Simulation summary

[DFT (PBEsol)] TiC in P6/mmm, no. 191: D(E) averaged from about 0.2 eV below to about 0.2 eV above EF = 0.352 states/eV per atom, Drude plasma energy ħω_p averaged over directions = 4.858 eV, Drude plasma frequency for light polarized in the basal plane = 5.010 eV, Drude plasma frequency for light polarized along c = 4.537 eV, ρ0λ averaged over transport directions = 11.35 10⁻¹⁶ Ω m², ρ0λ within the basal plane = 11.05 10⁻¹⁶ Ω m²
[DFT (PBEsol)] AlSbO4 in P2/c: volume per atom = 10.1 A^3/atom
[MACE-MPA-0 (machine-learned potential)] NiAuIn in Imma, no. 74: incompressibility = 93 GPa
[r²SCAN+D3(BJ)] HfTi₂Se₆ in R3̄, no. 148: density = 6.007 g/cm³, mean distance to the closest neighbouring atom = 2.571 angstrom, a = 6.261 angstrom, c-axis lattice parameter = 18.27 angstrom, average distance from the Hf site to its 6 nearest neighbors = 2.641 angstrom
[vdW-DF-C09] ScGaAlN₃ in P3m1, no. 156, (0001) in-plane biaxial strain of +1.5%, no out-of-plane cell relaxation: E_strain = 7.801 meV atom⁻¹, mean in-plane stress σ∥ (positive = tensile) = 8.291 GPa
[DFT (PBEsol)] Y₂WN₄ in Fddd, no. 70: formation energy from the elements = -1.31 eV/atom
[HSE06 hybrid DFT] MgGa₂SeSTe₂ in P1, no. 1: theoretical VBM–CBM gap = 2.39 eV
[MS-PBEl] Ti₂SiGe in Pm, no. 6 (remark: doubtful: it includes the strain energy of another functional's geometry): energy of mixing ΔE_mix (reference states: TiSi and TiGe, both in space group Cmcm) = 14.43 meV atom⁻¹
[DFT (PBEsol)] CuBiS₂ in Pnma, no. 62, -0.8% [001] uniaxial strain (remark: without LO-TO splitting): top zone-centre optical mode = 325 cm⁻¹
[r²SCAN+D3(BJ)-ATM] Lu2BiSbO8 in C2: hole effective mass (harmonic mean over directions) = 3.250 m0, energy of mixing ΔE_mix (reference states: LuBiO₄ and LuSbO₄, both in space group C2/c) = 7.394 meV atom⁻¹
[DFT (PBEsol)] NaBaTa2O6 in P4/mmm: incompressibility = 200 GPa
[DFT (PBEsol)] GaAl₃N₄ in C2/m, no. 12, -1% (001) biaxial strain: volume per atom = 8.5 A^3/atom